{"compound": "monoclinic HfO2", "space_group": "P21/c, #14", "system": "Sc dopant on a Hf site, charge state +1, total spin 1, approximate point group C1", "method": "HSE06 hybrid DFT", "remark": "a lower, rearranged state exists", "net spin magnetization summed over all Hf sites [electrons]": -0.06, "net spin magnetization summed over all O sites [electrons]": 2.07, "net spin magnetization summed over all Sc sites [electrons]": -0.02}